First-principles data

| crystal | symmetry | case | method | remark | result |
|---|---|---|---|---|---|
| monoclinic HfO2 | P21/c | S on O's site next to interstitial Cu, charge +1, on the O site with 3 Hf at 2.04 to 2.14 Å, atom: Hf with 6 O at 2.06 to 2.31 Å, 1 S at 2.43 Å and 1 Cu at 2.66 Å, 2.4 Å from the defect | HSE06 ΔSCF on r2SCAN geometries | such values missed their lab check, which had only other elements; the frozen core may make Hf's shifts 10 to 20% too large | core-level Hf 4f binding-energy shift (relative to the perfect crystal) -0.05 eV |
| HfO$_2$/Si(001) | - | Hf atom (bonded to 5 O at 1.99 to 2.24 Å; 2.1 Å from the defect's centre; 3.0 Å into the amorphous HfO2 from the interface) at an O vacancy (charge 0; 3.2 Å into the amorphous HfO2 from the interface) in a stack | HSE06 ΔSCF | atoms' shifts narrowly missed their lab check; one small model of the interface; the frozen core made Hf's shifts 21% too large in test molecules | core-level Hf 4f binding-energy shift (relative to the mean line inside the amorphous HfO2 without the defect) -0.65 eV |